Simulation summary

HSE06 predicts that a (0001)-oriented surface of rhombohedral Sc4Pd2Al (R-3m) (14.7 Å film) has a DOS within ~0.2 eV of E_F of 0.450 states/eV per atom. r2SCAN gives the (110) surface of Fe5Al4Si (P4/mmm) (8.0 Å film) a DOS within ~0.2 eV of E_F of 0.516 states/eV per atom, a spin polarisation of the electronic states near the Fermi level of -27.53 % and a largest local spin magnetic moment μ_spin of 2.701 Bohr magnetons. r2SCAN gives a (100)-oriented surface of tetragonal EuRh2Ge2 (I4/mmm) (6.2 Å film) a DOS within ~0.2 eV of E_F of 0.938 states/eV per atom, a spin polarisation of the electronic states near the Fermi level of 43.46 % and a largest local spin magnetic moment μ_spin of 6.929 Bohr magnetons. HISS gives a (100)-oriented surface of orthorhombic Pd4Sn (Fdd2) (7.2 Å film) (remark: doubtful: the cells may differ in a second way, such as a distortion that only some of them made, so their differences needn't come from the stated change) a DOS within ~0.2 eV of E_F of 0.248 states/eV per atom. PBEsol predicts that a (0001)-oriented surface of hexagonal MgGa2 (P63/mmc) (3.4 Å film) has a DOS within ~0.2 eV of E_F of 1.318 states/eV per atom. r2SCAN+SOC gives a (010)-oriented surface of orthorhombic Pd3Ag2Sn (Cmmm) (6.1 Å film) a DOS within ~0.2 eV of E_F of 0.286 states/eV per atom. PBEsol gives CaZnGe (P63/mmc) a DOS within ~0.2 eV of E_F of 0.206 states/eV per atom. LDA gives a (11-20)-oriented surface of hexagonal ScZrCu4Ga2 (P-6m2) (10.4 Å film) a DOS within ~0.2 eV of E_F of 0.669 states/eV per atom. HSE06 gives the (100) surface of Mn2Pt5Zn (Pbam) (10.9 Å film) a DOS within ~0.2 eV of E_F of 0.355 states/eV per atom, a spin polarisation of the electronic states near the Fermi level of -20.49 % and a largest local spin magnetic moment μ_spin of 4.490 Bohr magnetons. LDA gives a film with its surfaces parallel to the (101) planes of Ti5Sb3 (about 7 Å thick, with Zr for the outermost Ti) a DOS within ~0.2 eV of E_F of 1.113 states/eV per atom. mBEEF predicts that the (110) surface of MgMnAu2 (P4/mmm) (6.8 Å film) has a DOS within ~0.2 eV of E_F of 0.368 states/eV per atom and a largest local spin magnetic moment μ_spin of 4.324 Bohr magnetons. r2SCAN gives a (0001)-oriented surface of hexagonal PtCu3 (P63/mmc) (6.3 Å film) a DOS within ~0.2 eV of E_F of 0.380 states/eV per atom.